Ca3Ag3As2P in No. 143 by DFT-PBEsol => enthalpy of formation -0.80 eV per atom
HfZrW2Cr2 in No. 44 by DFT-PBE => cell volume per atom 16.8 Å³/atom
orthorhombic LaTaO4, under biaxial strain of +0.5% in the (001) plane by DFT (LDA) => calculated E_g (direct) 3.297 eV
Sc2LuAl3O9 in No. 65 by DFT-PBE => enthalpy of formation -2.96 eV per atom
PbCdSnTe4 in No. 160 by rev-vdW-DF2 => cell volume per atom 32.7 Å³/atom
KFeSe2 in No. 15, under biaxial strain of +0.75% in the (001) plane by DFT-PBEsol => net spin moment 0.00 Bohr magnetons per atom
rock-salt GeC in Fm-3m by PBEsol+D3(BJ) => density of states N(E) averaged over approximately E_F ± 0.2 eV 0.416 states/eV per atom, average band velocity magnitude at E_F 7.159 10⁵ m/s
Mg2SnSiO6 in No. 146, under biaxial strain of -1.5% in the (0001) plane by PBE0 => calculated bandgap 6.08 eV
Ir2PtNiSi4 in No. 6, under biaxial strain of -2% in the (100) plane by AM05 => cell volume per atom 13.4 Å³/atom
SrInPb in Pnma by DFT-PBEsol => cell volume per atom 30.9 Å³/atom
AlInN2 in No. 160 by DFT-PBEsol => calculated E_g (direct) 0.809 eV [lab value: Al0.5In0.5N (alloy, wurtzite, P63mc): optical gap 2.56 eV (film, sputtered on sapphire, degenerate n-type 10^20-10^21 cm-3, Burstein-Moss shifted)]
Ti2CuAl2 in No. 160 by PET-OMat-S (machine-learned potential) => minimum optical phonon frequency ω_min at the Γ point (imaginary modes negative) 79.14 cm-1